Simulation summary

Q: What does LDA give for BeAgGaS3 (space group P-1)?
A: The hole mass (harmonic mean over directions) is 1.329 m_e, the shear modulus (Hill average) is 21.50 GPa, the Young's modulus (Hill average) is 57.89 GPa, the Poisson's ratio (Hill average) is 0.346 and the longitudinal speed of sound in a polycrystal is 4.690 km/s.

Q: What does r2SCAN give for V_N[0] (site 3 of 4) in trigonal AlGa3N4 (space group P3m1) (32-atom cell) (remark: doubtful)?
A: The net spin moment of the cell is 0.188 μB and the largest spin moment on one atom is 0.009 μB.

Task: estimate the PBE result for monoclinic Ga5P4As (space group Cm).
Answer: lattice constant a 6.800 Å, lattice constant b 3.930 Å, lattice constant c 16.19 Å, density 4.242 g/cm³, mean distance to the nearest neighbour 2.392 Å and mean distance from As to its 4 nearest neighbours 2.446 Å

Q: What does PBEsol give for V_B[0] in hexagonal TaTiB4 (space group P6/mmm) (24-atom cell, from the pure elements)?
A: The defect formation energy is 1.34 eV.